DFT results

* Sm3AgSiS7 (P63): DFT-r2SCAN n (E ⊥ c) 2.626, refractive index for light polarized along the c axis 2.595
* Bi₂MgMnO₆ (R3): r2SCAN+U Bi-projected ⟨ωph⟩ 97 cm⁻¹, Mg-projected ⟨ωph⟩ 334 cm⁻¹, Mn-projected ⟨ωph⟩ 341 cm⁻¹, O-projected ⟨ωph⟩ 402 cm⁻¹
* YHg₃ (P6₃/mmc): PBEsol+SOC maximum phonon energy 19 meV
* hexagonal zirconium(II) oxide: DFT-r2SCAN average phonon frequency ⟨ω⟩ 332 cm⁻¹, θD (from mean phonon frequency) 636 K, largest gap in the vibrational density of states (VDOS) 64 cm⁻¹, zero-point vibrational energy 61.7 meV per atom, specific heat capacity at constant volume cV (T = 298 K) 0.371 J g⁻¹ K⁻¹
* PuO₂(SeO₃) (P2₁/m): r2SCAN+rVV10 (remark: has imaginary modes) wavenumber of the most imaginary phonon mode -54 cm⁻¹, maximum phonon frequency 1006 cm⁻¹, highest long-wavelength LO phonon frequency ωLO 1006 cm⁻¹
* rocksalt barium monosulfide: r2SCAN+rVV10 Ba-projected ⟨ωph⟩ 89 cm⁻¹, S-projected ⟨ωph⟩ 177 cm⁻¹
* tetragonal zirconium oxide sulfide (P4/nmm): DFT-r2SCAN average LO phonon energy 56 meV
* Y₂TeS₂ (Immm), at 300 K: r2SCAN+rVV10 median free path ℓ of the phonons that carry heat 22 nm, median vg of heat-carrying phonons 2.4 km/s, thermal-conductivity-weighted median phonon lifetime 9.6 ps
* Mg5CdS6 (C2/m): DFT-r2SCAN rms displacement of Mg along the a axis at 298 K 0.097 Å, root-mean-square displacement of magnesium atoms along b at 298 K 0.097 Å, root-mean-square displacement of magnesium along the c axis at 298 K 0.098 Å, rms displacement of Cd along the a axis at 298 K 0.094 Å, root-mean-square displacement of cadmium atoms along b at 298 K 0.093 Å, root-mean-square displacement of cadmium along the c axis at 298 K 0.094 Å
* Ba₂ZnF₆ (Cmce): DFT-r2SCAN static dielectric constant 12.5
* Ba₂SnTe₂S₂ (P2₁/m): r2SCAN+rVV10 vibrational Helmholtz free energy at 50 K 22 meV per atom, vibrational Helmholtz free energy at 100 K 15 meV per atom, vibrational Helmholtz free energy at 200 K -14 meV per atom, vibrational Helmholtz free energy at 298 K -54 meV per atom, vibrational Helmholtz free energy at 600 K -220 meV per atom, vibrational Helmholtz free energy at 1000 K -499 meV per atom
* MgFe3Cr8O16 (P-4m2): r2SCAN+U and HSE06 (remark: signs depend on the cell's orientation) e15 -0.13 C/m², e31 0.03 C/m²